Calculated properties

According to HSE06, neutral molybdenum on the tungsten site (MoW) (site 2 of 2) in W₃MoSi₈ (P4/mmm) (relative to the pure elements, supercell of 48 atoms) (remark: doubtful: it includes the strain energy of another functional's geometry) has a formation energy of -0.55 eV.

At the r²SCAN level, Mn5CuGe2 (Amm2) shows a formation energy of -0.05 eV atom⁻¹.

According to HSE06, MoIr6Ga (P4/mmm) has a bulk modulus K of 343 GPa.

At the HSE06 level, neutral cadmium on the tellurium site (CdTe) in Cd₃ZnSe₂Te₂ (Amm2) (32-site supercell) shows an average outward movement of the atoms coordinating the defect site of 0.029 angstrom and a maximum atomic displacement in the host lattice of 0.785 angstrom.

According to PET-OMat-S (machine-learned potential), SrPtGa₃ (I4mm) has an elastic stiffness constant C44 of 27.98 GPa, a Poisson's ratio (Voigt–Reuss–Hill average) of 0.332, an aggregate compressional wave velocity V_P of 3.602 km s⁻¹, a transverse acoustic velocity v_T in polycrystalline form of 1.808 km s⁻¹ and a Debye temperature from elastic constants of 218.3 K.

According to PET-MAD-S 1.6 (machine-learned potential), a (100)-oriented surface of AgCuHgSiS₄ (I4̄) (8.3 Å thick layer) has a surface energy σ of 0.67 J/m².

According to HSE06, the neutral silicon vacancy (VSi) (5-fold site) in YIrPtSi₂ (P4/nmm) (relative to the pure elements, supercell of 40 atoms) (remark: doubtful: it includes the strain energy of another functional's geometry) has a formation energy of 4.27 eV.

According to PET-OMAD-S (machine-learned potential), the (110) surface of CaAuBi (F-43m) (14.5 Å film) has a surface energy σ of 0.69 J/m².

According to vdW-DF2, Cs₄CrSe₂S₂ (C2) has a maximum site-projected spin moment of 1.834 μB.

According to r²SCAN, YPd₈Ga₄ (C2/m) has an a of 10.26 angstrom, a b of 8.784 angstrom and a c-axis lattice parameter of 5.307 angstrom.

At the r²SCAN level, a (110)-oriented surface of ScTiIrNi (F4̄3m) (8.8 Å thick layer) shows a N(E) within ~0.2 eV of E_F of 0.737 states/eV per atom.

At the TM level, indium incorporated on the zinc sublattice (InZn) in Ba₂ZnNAs (P2₁/m) (on 1 of 8 sublattice sites) (remark: doubtful: it includes the strain energy of another functional's geometry) shows an energy of substitution of 0.69 eV.